Computed values

Zr3NbGa2N2 (No. 156) was studied in DFT (r2SCAN), where its near-Fermi-level density of states (DOS, window half-width ≈ 0.2 eV) equals 0.457 states/eV per atom. Within DFT (PBEsol), TaW2ReP4 (No. 5) is found to have a near-Fermi-level density of states (DOS, window half-width ≈ 0.2 eV) of 0.411 states/eV per atom, a G_VRH of 138.6 GPa, a Young's modulus (Voigt–Reuss–Hill average) of 350.9 GPa, a polycrystalline Poisson's ratio ν (Hill average) of 0.266, a polycrystalline longitudinal sound velocity of 5.926 km s⁻¹ and an isotropic aggregate V_S of 3.345 km s⁻¹. Within AM05, BaRhCl6 (No. 166) is found to have a near-Fermi-level density of states (DOS, window half-width ≈ 0.2 eV) of 0.833 states/eV per atom, a spin polarization around the Fermi energy of -18.76 % and a largest local spin magnetic moment μ_spin of 0.259 Bohr magnetons. Within DFT (PBEsol), Sc2VZnN (No. 123) is found to have a near-Fermi-level density of states (DOS, window half-width ≈ 0.2 eV) of 0.547 states/eV per atom, a spin polarization around the Fermi energy of -11.27 %, a G_VRH of 91.20 GPa, a Young's modulus (Voigt–Reuss–Hill average) of 222.5 GPa, a single-crystal elastic constant C11 of 258.2 GPa and a single-crystal elastic constant C12 of 22.89 GPa. Within r²SCAN+SOC, BaCaMo2N2 (No. 115) is found to have a near-Fermi-level density of states (DOS, window half-width ≈ 0.2 eV) of 0.352 states/eV per atom. TaAl (No. 194) was studied in hybrid DFT (HSE06), where its near-Fermi-level density of states (DOS, window half-width ≈ 0.2 eV) equals 0.294 states/eV per atom and its Fermi-surface average of v_F equals 8.264 10⁵ m/s. Within hybrid DFT (HSE06), PdAuZn (Cm) (-1.5% biaxial strain in the (001) plane) is found to have a near-Fermi-level density of states (DOS, window half-width ≈ 0.2 eV) of 0.195 states/eV per atom, a strain energy per atom of 5.080 meV/atom and an average in-plane normal stress (+ tensile, − compressive) of -3.351 GPa. CaAuSi (No. 129) was studied in DFT (r2SCAN), where its near-Fermi-level density of states (DOS, window half-width ≈ 0.2 eV) equals 0.516 states/eV per atom, its direction-averaged Drude plasma frequency equals 3.945 eV, its intraband plasma energy for polarisation parallel to the basal plane equals 4.412 eV, its ħω_p,c equals 2.786 eV, its orientationally averaged ρλ figure of merit equals 16.46 10⁻¹⁶ Ω m² and its ab-plane ρ × λ equals 13.22 10⁻¹⁶ Ω m². Within BLYP, IrAuCu2 (No. 160) (keeping the NiAuCu2 lattice) is found to have a near-Fermi-level density of states (DOS, window half-width ≈ 0.2 eV) of 0.677 states/eV per atom and a Fermi-surface average of v_F of 4.180 10⁵ m/s. Within r²SCAN+rVV10, Ru2GeO (R3m) is found to have a near-Fermi-level density of states (DOS, window half-width ≈ 0.2 eV) of 0.732 states/eV per atom and a Fermi-surface average of v_F of 2.856 10⁵ m/s. Within DFT (PBEsol), D019 Fe3Sn (+2.4% (0001) biaxial strain, out-of-plane dimension fixed) is found to have a near-Fermi-level density of states (DOS, window half-width ≈ 0.2 eV) of 0.632 states/eV per atom, a spin polarization around the Fermi energy of 2.50 %, a largest local spin magnetic moment μ_spin of 2.345 Bohr magnetons, a strain energy per atom of 13.05 meV/atom and an average in-plane normal stress (+ tensile, − compressive) of 6.092 GPa. When unstrained Fe3Sn (D0_19, P63/mmc) is measured, the ordered moment is 2.27 μB (for Fe, 77 K). Nb2VB4 (Immm) was studied in SCAN, where its near-Fermi-level density of states (DOS, window half-width ≈ 0.2 eV) equals 0.355 states/eV per atom. Within hybrid DFT (HSE06), W2IrCu (No. 65) is found to have a near-Fermi-level density of states (DOS, window half-width ≈ 0.2 eV) of 0.435 states/eV per atom. Ba2SrCd2 (No. 164) (keeping the Ba2SrIn2 lattice) was studied in HISS+SOC, where its near-Fermi-level density of states (DOS, window half-width ≈ 0.2 eV) equals 0.947 states/eV per atom. Within LDA+U+SOC, SrScZn2Ga2 (No. 164) (keeping the SrYZn2Ga2 lattice) is found to have a near-Fermi-level density of states (DOS, window half-width ≈ 0.2 eV) of 0.442 states/eV per atom. Within hybrid DFT (HSE06), Ta2WRu2 (I4mm) is found to have a near-Fermi-level density of states (DOS, window half-width ≈ 0.2 eV) of 0.905 states/eV per atom.